According to HSE06, a hydrogen interstitial in zinc-blende InP (charge 0, spin 1/2, about C3v symmetry, nucleus: P with 4 In at 2.55 to 2.56 Å, 6.49 Å from the atom with the most spin, mean of 3 alike) (remark: this charge is never the stable one; the isotropic part lacks core polarization) has an isotropic ³¹P hyperfine coupling a of 42.6 MHz and an axial ³¹P hyperfine coupling b (A∥ = a + 2b) of 4.78 MHz.
At the r2SCAN on HSE06 geometries level, Cd on Ga's site next to a vacancy of P in zinc-blende GaP (F-43m) (charge +1, spin 1/2, about Cs symmetry, nucleus: P with 4 Ga at 2.36 to 2.37 Å, 5.8 Å from the atom with the most spin, mean of 2 alike) (remark: this charge is never the stable one; the isotropic part lacks core polarization) shows an isotropic ³¹P hyperfine coupling a of 15.5 MHz and an axial ³¹P hyperfine coupling b (A∥ = a + 2b) of 1.87 MHz.